First-principles data

## amorphous SiO2 film surface with an areal OH density of 4.1/nm², (cyclopentadienyl)trimethoxohafnium adsorbed on a full inhibitor layer of (dimethylamino)trimethylsilane (bound by SiMe3(NMe2) + H* → SiC3H9* + C2H7N; 2.8 per nm²), 1.45 nm² supercell
ωB97M-V//r²SCAN+rVV10 results
remark: not checked against measurements; one patch of a glass that a learned potential made; the slab has a lower form
molecular ΔE_ads (negative for binding): -0.85 eV

## amorphous Si3N4 with 4.3×10¹⁴ cm⁻² NH2 and 4.3×10¹⁴ cm⁻² NH, reaction N-H* + Hf(MeCp)2Me(OMe) → N-Hf(MeCp)2Me* + MeOH (Hf(MeCp)2Me(OMe) = methoxo(methyl)bis(methylcyclopentadienyl)hafnium), 1.16 nm² supercell
r²SCAN+rVV10 results
remark: one patch of a glass that a learned potential made; the slab has a lower form
Bader charge of the reacting H atom at the transition state: 0.59 e
Bader charge of the reacting Hf atom at the transition state: 2.26 e
Bader charge of the reacting O atom at the transition state: -1.24 e

## a-HfO2 (6.7 OH/nm²) with 0.8 HF/nm² adsorbed, 1.20 nm² surface cell
r²SCAN+rVV10 results
remark: a rebuilt layer, which a real surface needn't reach; from a provisional projection; one patch of a glass that a learned potential made
average ICOHP of the H-O bonds for added H coordinated to 1 O: -7.85 eV
mean hydrogen–oxygen bond order (ICOBI) for added hydrogen bound to 1 O: 0.58

## the aqueous cleavage of the Si-Si bond of SiH2(OH)-SiF3 (a cluster model of silicon) by HF2⁻, 3 further explicit waters, etchant at 1 mol/L, associative path
PBE0-D3(BJ)/SMD//B3LYP-D4 results
remark: this method missed its lab check
free energy of the third intermediate, with the bond cleaved and a new group attached to the centre, with respect to the isolated reactants at 25 °C: 18.4 kJ mol⁻¹
Gibbs energy ΔG of the post-reactive complex relative to the reactants at infinite separation (25 °C): -90.0 kJ mol⁻¹